Computed values

dissociation of adsorbed TaCl5 into adsorbed TaCl4 and Cl on the H-covered, Al-terminated Al3Ta(110) surface (17.2 H nm⁻²), surface cell area 1.4 nm² / rev-vdW-DF2 (remark: the surface itself rearranges; the search may have missed a lower arrangement of the layer; may include a further rebuilding of the surface) / dTS(Ta-Cl), breaking bond: 2.86 Å / transition-state imaginary-mode wavenumber with immobile slab atoms, sign dropped: 7 cm-1 / net Bader charge of the adsorbate at the transition state: -0.42 e / ZPE(TS) − ZPE(reactant state): 0.00 eV